DFT results

## Ba₃GeP₄ (Pnma)
r2SCAN+rVV10 results
electrons per atom (filled shells, Ba 5p): 6.0
band centre from the valence band top (filled shells, Ba 5p): -12.94 eV
electrons per atom (filled shells, Ge 4s): 1.3
band centre from the valence band top (filled shells, Ge 4s): -9.14 eV
electrons per atom (filled shells, Ge 4p): 2.5
electrons per atom (filled shells, P 3p): 4.3

## K₇O₂I₃ (Cmmm)
r2SCAN+rVV10 results
electrons per atom (filled shells, K 3p): 6.0
band centre from the valence band top (filled shells, K 3p): -14.18 eV
electrons per atom (filled shells, O 2p): 5.4
band centre from the valence band top (filled shells, O 2p): -0.51 eV
electrons per atom (filled shells, I 5p): 5.7
band centre from the valence band top (filled shells, I 5p): -3.63 eV

## Y₂Ru₂B₂C (C2/m)
r²SCAN results
electrons per atom (filled shells, C 2p): 3.1
band centre from the Fermi level (filled shells, C 2p): -4.34 eV

## V₄O₉ (vanadium oxide) (Cmmm)
r2SCAN+U results
electrons per atom (filled shells, V 3d): 2.9
band centre from the valence band top (filled shells, V 3d): -4.10 eV
electrons per atom (filled shells, O 2p): 4.8
band centre from the valence band top (filled shells, O 2p): -3.65 eV

## K₃YPu₂Se₆ (potassium yttrium plutonium selenide) (C2/m)
r2SCAN+rVV10 results
electrons per atom (filled shells, K 3p): 6.0
band centre from the valence band top (filled shells, K 3p): -13.96 eV
electrons per atom (filled shells, Y 4d): 1.7
electrons per atom (filled shells, Pu 6d): 2.0
electrons per atom (filled shells, Pu 5f): 5.3
band centre from the valence band top (filled shells, Pu 5f): -0.60 eV

## Ba2InHfO6 (Fm-3m)
r²SCAN results
electrons per atom (filled shells, Hf 5d): 1.9
band centre from the Fermi level (filled shells, Hf 5d): -2.56 eV
electrons per atom (filled shells, O 2p): 5.1
band centre from the Fermi level (filled shells, O 2p): -1.54 eV

## Cs2US2F2 (C2/m)
r2SCAN+rVV10 results
electrons per atom (filled shells, Cs 5p): 5.9
band centre from the valence band top (filled shells, Cs 5p): -8.81 eV
electrons per atom (filled shells, U 6d): 1.7
band centre from the valence band top (filled shells, U 6d): -3.90 eV
electrons per atom (filled shells, U 5f): 2.8
band centre from the valence band top (filled shells, U 5f): -0.84 eV

## Ba₂Pd₃AuGa₄ intermetallic (P-4m2)
r²SCAN results
electrons per atom (filled shells, Ba 5p): 5.9
band centre from the Fermi level (filled shells, Ba 5p): -13.43 eV
electrons per atom (filled shells, Pd 4d): 9.4
band centre from the Fermi level (filled shells, Pd 4d): -3.14 eV
electrons per atom (filled shells, Au 5d): 9.6
band centre from the Fermi level (filled shells, Au 5d): -5.05 eV

## CH₃NH₃SnCl₃ (Pm)
r2SCAN+rVV10 results
electrons per atom (filled shells, N 2p): 3.7
band centre from the valence band top (filled shells, N 2p): -9.23 eV
electrons per atom (filled shells, H 1s): 0.5
band centre from the valence band top (filled shells, H 1s): -7.21 eV
electrons per atom (filled shells, Sn 5s): 1.9
band centre from the valence band top (filled shells, Sn 5s): -5.12 eV

## C13H17NO3 (Cc)
r2SCAN+rVV10 results
electrons per atom (filled shells, N 2p): 3.8
band centre from the valence band top (filled shells, N 2p): -5.16 eV

## Mn₃Fe₂V(PO₄)₆ (P1)
r2SCAN+U results
electrons per atom (filled shells, Mn 3d): 4.8
band centre from the valence band top (filled shells, Mn 3d): -4.46 eV
electrons per atom (filled shells, Fe 3d): 6.1
band centre from the valence band top (filled shells, Fe 3d): -3.25 eV
electrons per atom (filled shells, V 3d): 2.9
band centre from the valence band top (filled shells, V 3d): -3.91 eV

## γ′-Ni₃Ga
r²SCAN results
electrons per atom (filled shells, Ni 3d): 8.8
band centre from the Fermi level (filled shells, Ni 3d): -1.98 eV
electrons per atom (filled shells, Ga 4s): 1.3
band centre from the Fermi level (filled shells, Ga 4s): -7.45 eV
electrons per atom (filled shells, Ga 4p): 2.5
band centre from the Fermi level (filled shells, Ga 4p): -4.36 eV

## Ba₂AgGa₄Si₃ (barium silver gallium silicide) (P-4m2)
r²SCAN results
electrons per atom (filled shells, Ba 5p): 5.9
band centre from the Fermi level (filled shells, Ba 5p): -13.82 eV
electrons per atom (filled shells, Ag 4d): 9.8
band centre from the Fermi level (filled shells, Ag 4d): -5.21 eV
electrons per atom (filled shells, Ga 4s): 1.3
band centre from the Fermi level (filled shells, Ga 4s): -6.51 eV

## MgIrSn intermetallic (Pnma)
r²SCAN results
electrons per atom (filled shells, Ir 5d): 8.4
band centre from the Fermi level (filled shells, Ir 5d): -2.73 eV
electrons per atom (filled shells, Sn 5s): 1.5
band centre from the Fermi level (filled shells, Sn 5s): -8.06 eV
electrons per atom (filled shells, Sn 5p): 3.1
band centre from the Fermi level (filled shells, Sn 5p): -3.42 eV

## ZrNiPtAl (F-43m)
r²SCAN results
electrons per atom (filled shells, Zr 4d): 3.1
band centre from the Fermi level (filled shells, Zr 4d): -3.33 eV
electrons per atom (filled shells, Ni 3d): 8.9
band centre from the Fermi level (filled shells, Ni 3d): -1.84 eV
electrons per atom (filled shells, Pt 5d): 8.9
band centre from the Fermi level (filled shells, Pt 5d): -4.41 eV

## TlPb2PuCl8 (P2/m)
r2SCAN+U results
electrons per atom (filled shells, Tl 6s): 2.0
band centre from the valence band top (filled shells, Tl 6s): -3.35 eV
electrons per atom (filled shells, Tl 6p): 0.7
electrons per atom (filled shells, Pb 6s): 2.0
band centre from the valence band top (filled shells, Pb 6s): -6.84 eV
electrons per atom (filled shells, Pb 6p): 1.2

## C₂H₇N₉O₃ (P-1)
r2SCAN+rVV10 results
electrons per atom (filled shells, N 2p): 3.1
band centre from the valence band top (filled shells, N 2p): -5.25 eV

## Mg₂GaBi intermetallic (P4/mmm)
r²SCAN results
electrons per atom (filled shells, Bi 6p): 4.0
band centre from the Fermi level (filled shells, Bi 6p): -3.32 eV

## La₂PtAu₃Zn₄ intermetallic (P-4m2)
r²SCAN results
electrons per atom (filled shells, La 5d): 2.3
band centre from the Fermi level (filled shells, La 5d): -2.57 eV
electrons per atom (filled shells, La 4f): 0.2
band centre from the Fermi level (filled shells, La 4f): -1.96 eV
electrons per atom (filled shells, Pt 5d): 9.2
band centre from the Fermi level (filled shells, Pt 5d): -3.11 eV

## CuC₈H₁₆S₄Br (I4)
r2SCAN+rVV10 results
electrons per atom (filled shells, Br 4p): 5.7
band centre from the valence band top (filled shells, Br 4p): -2.57 eV

## Cs₂BiPaO₆ (cesium bismuth protactinium oxide) (Fm-3m)
r²SCAN results
electrons per atom (filled shells, Cs 5p): 5.9
band centre from the valence band top (filled shells, Cs 5p): -5.64 eV
electrons per atom (filled shells, Bi 6s): 1.2
band centre from the valence band top (filled shells, Bi 6s): -8.46 eV
electrons per atom (filled shells, Bi 6p): 1.2
band centre from the valence band top (filled shells, Bi 6p): -3.63 eV

## Sc₄Ir₂Ga intermetallic (R-3m)
r²SCAN results
electrons per atom (filled shells, Ga 4p): 2.8
band centre from the Fermi level (filled shells, Ga 4p): -2.52 eV

## palladium acetate (P2₁/m)
r2SCAN+rVV10 results
electrons per atom (filled shells, O 2p): 4.6
band centre from the valence band top (filled shells, O 2p): -5.76 eV

## CaAu₂In₄ intermetallic (Cmmm)
r²SCAN results
electrons per atom (filled shells, Au 5d): 9.7
band centre from the Fermi level (filled shells, Au 5d): -4.84 eV
electrons per atom (filled shells, In 5s): 1.2
band centre from the Fermi level (filled shells, In 5s): -5.25 eV
electrons per atom (filled shells, In 5p): 2.1
band centre from the Fermi level (filled shells, In 5p): -3.68 eV